DFT results

When rhombohedral MnPbO3 (R-3) is calculated with SCAN, the magnetization M is 0.0 μB per atom. We ran r2SCAN+D3(BJ)+SOC on monoclinic FeTaTeSe2 (Pm) (remark: not the ground state) and found that its magnetization M is 0.6 μB per atom. When cubic ScPtCoIn (F-43m) is calculated with rev-vdW-DF2+SOC, the magnetization M is 0.3 μB per atom. When cubic CeAu2Al (Fm-3m) is calculated with DFT-PBEsol (remark: doubtful), the magnetization M is 0.1 μB per atom. We ran DFT-r2SCAN on tetragonal CoPd8 (I4/mmm) and found that its magnetization M is 0.6 μB per atom. When trigonal ReTiMoS6 (P3m1) is calculated with DFT (LDA), the magnetization M is 0.0 μB per atom. When rhombohedral SrCoF6 (R-3m) (uniaxial strain ε = +0.75% along [1-100]) is calculated with DFT-HSE06 (remark: doubtful: a missing or small moment may come from starting with too little spin, or none), the magnetization M is 0.1 μB per atom. When BaIrSiO6 (P312) is calculated with DFT-HSE06, the magnetization M is 0.3 μB per atom. We ran HSE06+SOC on triclinic Cs2PuBr3Cl3 (P1) and found that its magnetization M is 0.4 μB per atom. When TaVIr2O8 (Immm) is calculated with optB88-vdW, the magnetization M is 0.1 μB per atom. We ran r2SCAN+rVV10 on orthorhombic TiV2Co6Sn3 (Immm) (at a pressure of 16 GPa) and found that its magnetization M is 0.7 μB per atom. We ran DFT-PBEsol on hexagonal V4In3 (P6/mmm) (at the lattice parameters of Ti4In3) (remark: doubtful) and found that its magnetization M is 0.4 μB per atom. When NiPd (R-3m) (on the lattice of NiCu) is calculated with DFT-PBEsol, the magnetization M is 0.4 μB per atom. When FeCuZn6 (P4/mmm) is calculated with DFT-r2SCAN (remark: not the ground state), the magnetization M is 0.3 μB per atom. When tetragonal PdFeOTe (P4/nmm) (at a pressure of 1.5 GPa) is calculated with mBEEF (remark: doubtful: it relaxed to a cell whose proportions differ from the given one's by over 8%), the magnetization M is 1.1 μB per atom. We ran DFT-HSE06 on MnAu5 (Cmmm) and found that its magnetization M is 0.8 μB per atom. When hexagonal FeNi5 (P-62m) is calculated with PBEsol+SOC, the magnetization M is 1.0 μB per atom. We ran DFT-HSE06 on rhombohedral ZnLa2VO6 (R-3) and found that its magnetization M is 0.1 μB per atom. When tetragonal CoNi3 (P4/mmm) is calculated with DFT-HSE06, the magnetization M is 1.1 μB per atom. In the lab, Co0.25Ni0.75 (alloy, fcc, Fm-3m) shows a saturation moment per atom of 0.876 μB (298 K). We ran DFT-r2SCAN on AlNiP (P-6m2) (on the lattice of MgNiP) and found that its magnetization M is 0.0 μB per atom. We ran BLYP+U on CaFeOTe (P21/m) and found that its magnetization M is 0.0 μB per atom. When Fe2RuZn3 (P4/mmm) (on the lattice of Fe2RuAl3) is calculated with DFT-HSE06 (remark: doubtful: it relaxed to a cell whose proportions differ from the given one's by over 8%), the magnetization M is 1.1 μB per atom. We ran HSEsol on Ni4Au (R-3m) (at 6 GPa) (remark: doubtful: the cell isn't fully relaxed) and found that its magnetization M is 0.7 μB per atom. When rhombohedral LaFe2Si (R-3m) is calculated with DFT-HSE06, the magnetization M is 1.2 μB per atom.